Computed values

At the r2SCAN+rVV10 level, AlPO4 (R-3m) shows a calculated electronic band gap of 5.74 eV. Experiment gives AlPO4 (phase not stated) an optical gap of 8.1 eV.

At the r2SCAN+U level, HgMnZrF6 (F-43m) shows a volume of 16.7 Å^3/atom.

At the r2SCAN+rVV10 level, Cs2LiCrCl6 (P-3m1) shows a mass density of 3.41 g/cm³, an E_hull (compound itself excluded from the hull) of -28 meV per atom and a cohesive energy of 3.57 eV/atom.

According to r2SCAN+rVV10, GdO(OH) (P63mc) has a formation energy of -2.67 eV/atom.

At the r2SCAN level, NpVB4 (Cmmm) (no spin) shows a volume of 9.7 Å^3/atom.

According to PBE, double perovskite Pb2MgTeO6 (R-3) has a magnetic moment per atom of 0.00 Bohr magnetons per atom.

According to r2SCAN, ZrBe2Si2 (P-3m1) (treated as non-magnetic) has a formation energy of -0.25 eV/atom.

At the r2SCAN+U level, Na4Fe3O8 (R-3m) shows a volume of 10.8 Å^3/atom.

At the PBE level, Ti5Sb2S3 (R-3m) shows a volume of 17.4 Å^3/atom.

At the PBE level, Pt3Al (Pm-3m) shows a volume of 15.1 Å^3/atom.

According to r2SCAN+U, CsKCoO3 (Ama2) has a mass density of 3.86 g/cm³.

According to HSE06, Ni(OH)3 (R3) has a Heyd–Scuseria–Ernzerhof (HSE06) energy gap Eg of 2.15 eV.

According to r2SCAN, AgTaWO6 (R3) has a rigidity modulus of 26 GPa and a Young's modulus E of 74 GPa.

According to PBE, Cs2MgGeS4 (C2) has a volume of 33.9 Å^3/atom.

At the r2SCAN+D4 level, NOBr (Pnma) shows a volume of 22.5 Å^3/atom.

At the r2SCAN+rVV10 level, TlLaHf2S6 (P21/m) shows a magnetic moment per atom of 0.00 Bohr magnetons per atom.